Formula  Symmetry  System  Theory  Remark  Result
Hf0.5Zr0.5O2:Al,V (9.38 and 9.38 cat%, respectively) in the monoclinic P21/c phase  -  0 GPa, Hf13Zr13Al3V3O64 quasirandom supercell, single configuration  PBEsol  not checked against measurements  energy referenced to the polar Pca21 structure -55.7 meV per formula unit
4H-SiC(0001) slab whose top Si atoms each carry one OH  -  ordered monolayer of the silanetriol C6H8O3Si (O-H* + R-Si(OH)3 → O-Si(OH)2R* + H2O, R = phenyl), packing density 4.07 molecules/nm², 2 per supercell  optB88-vdW on rev-vdW-DF2 geometries  not checked against measurements; on the hexagonally stacked one of this polytype's two terraces; the silanes aren't cross-linked  energy of reaction per attached molecule starting from the unfunctionalised substrate and the gas (negative if downhill) -0.58 eV
SrF2(111)  -  reaction Sr* + 2 F* + CH3COOH(g) → Sr vacancy + SrF(CH3COO)(g) + HF(g) at a top Sr atom (originally bonded to 7 F), 1.29 nm² cell  ωB97M-V//r²SCAN+rVV10  r2SCAN+rVV10 missed its lab check on which materials etch  overall reaction energy per removed atom 6.47 eV
a-InGaO (In:Ga = 1:2)  -  O atom (bonded to 1 In and 2 Ga at 1.83 to 2.11 Å), quenched structure 8, no defects  LAK on r²SCAN geometries  such values missed their lab check; a learned potential made the glass  NQCC C_Q for ¹⁷O 4.75 MHz
ordered Hf0.5Zr0.5O2  Pc  Y substituting for Zr (YZr), polar orthorhombic phase, Hf and Zr in alternate (001) planes, charge +1, spin 1, about C1 symmetry, nucleus: O with 2 Hf at 2.06 to 2.34 Å, 1 Zr at 2.18 Å and 1 O at 2.34 Å, 2.93 Å from the atom with the most spin  HSE06  a lower, rearranged state exists  smallest-magnitude principal value of the ¹⁷O hyperfine tensor 1.40 MHz; intermediate-magnitude principal value of the ¹⁷O hyperfine tensor 5.50 MHz; ¹⁷O HFC principal value Aii (greatest in magnitude) -72.9 MHz; core correction A1c to the ¹⁷O Fermi-contact hyperfine coupling 23.3 MHz
Si(100) p(2×2) with buckled dimers and no adsorbates  -  reaction SiH(NMe2)3 → SiH(NMe2)2* + NMe2* (dissociative adsorption), A_cell = 1.18 nm²  HSE06-D3(BJ)//r²SCAN+rVV10  not checked against measurements  E(pre-reaction complex) − E(surface) − E(gas-phase reactant) -2.32 eV; ΔE from the isolated reactants to the product at the lowest-energy site found -3.36 eV
a-InZnO (In:Zn = 5:1)  -  O atom (bonded to 3 In; to 4 In without the defect; 1.44 Å from the defect) at an O vacancy (charge +2; the missing O was bonded to 4 In; nearest metals In at 2.2 Å, In at 2.2 Å, In at 2.4 Å, In at 2.4 Å and In at 3.0 Å)  HSE06 on r²SCAN geometries  such values missed their lab check; a learned potential made the glass  NQCC C_Q for ¹⁷O -3.52 MHz
otherwise adsorbate-free GaAs(110) surface  -  reaction AsH3(g) + CH3* → AsH2* + CH4(g) (exchange with a surface group; the molecule's H atom bonds to the surface group's C atom, and the rest of the molecule stays on the surface) at a surface Ga atom, neighbouring As site occupied by H, cell area 1.35 nm²  transition-state theory on ωB97M-V//r²SCAN+rVV10  not checked against measurements  log₁₀ of the rate of crossing the barrier from the gas, per free site, in s⁻¹, at p = 1 Torr and T = 400 °C -2.6; log₁₀ of the rate of crossing the barrier from the gas, per free site, in s⁻¹, at p = 1 Torr and T = 550 °C -1.8; log₁₀ of the rate of crossing the barrier from the gas, per free site, in s⁻¹, at p = 1 Torr and T = 700 °C -1.2; lg(k/s⁻¹), adsorbed state → TS, at 400 °C 2.5; lg(k/s⁻¹), adsorbed state → TS, at 550 °C 4.2; lg(k/s⁻¹), adsorbed state → TS, at 700 °C 5.3
V_O–NH complex near the a-HfO2/monolayer WSe2 interface  -  within non-crystalline HfO2, 2.0 Å from interface no. 1  HSE06+D3(BJ)  one site in one model; shallow levels aren't counted  stable charge state across the band gap of monolayer WSe2 0.00 e
reaction ScCp3(g) + 1/2 Si2H6(g) → ScSi(s) + 3 CpH(g)  -  -  RPBE//rev-vdW-DF2  this method missed its lab check, putting depositions too far uphill  electronic energy change of the reaction, ΔE 0.75 eV; Gibbs free energy change at 200 °C for gaseous reactants and products each at 1 bar -0.31 eV; Gibbs free energy change at 300 °C for gaseous reactants and products each at 1 bar -0.54 eV; Gibbs free energy change at 400 °C for gaseous reactants and products each at 1 bar -0.77 eV
SnF4 surface with (001) orientation  -  reaction Sn(OCH3)2* + 2 F* → Sn vacancy + SnF2(OCH3)2(g) at a top Sn atom (originally bonded to 6 F), 1.65 nm² slab cell  rev-vdW-DF2//r²SCAN+rVV10  not checked against measurements  etch product desorption energy 3.63 eV
V_N–H pair near the Al2O3/GaN(0001) heterointerface  -  0.9 Å from the Al2O3/N-face GaN(000-1) interface (interface 2), on the GaN side  HSE06  one site in one model; the passivant doesn't stay bonded at the defect  net spin moment, q = +3 1 μB; shortest interatomic distance from the H atom to a bonded neighbour, N, charge state +3 1.021 Å; IAO charge of the H atom, charge state +3 0.30 e; Hirshfeld spin on the main spin-bearing atom, Ga, q = +3 0.19 μB